DFT results

Task: estimate the HSE06 ΔSCF on r²SCAN geometries result for a hydroxyl's O at interstitial H (charge -1; with two electrons trapped on metals) in low-density a-InGaZnO4 model with ρ = 5.53 g·cm⁻³ (remark: a learned potential made the glass; without the cell's charged background, about 0.2 eV higher per unit of positive charge; some sites may ionize in a larger cell; some sites aren't minima in HSE06; most sites include a lasting rearrangement of the glass; most sites are probably less stable than at charge +1).
Answer: core-level O 1s binding-energy shift (relative to its element's mean in the defect-free film, mean over the 4 sites where it's bonded to 1 In and 1 Ga) 1.31 eV, core-level O 1s binding-energy shift (relative to its element's mean in the defect-free film, mean over the 3 sites where it's bonded to 1 In, 1 Ga and 1 Zn) 1.68 eV and core-level O 1s binding-energy shift (relative to its element's mean in the defect-free film, mean over the 3 sites where it's bonded to 1 In and 1 Zn) 0.59 eV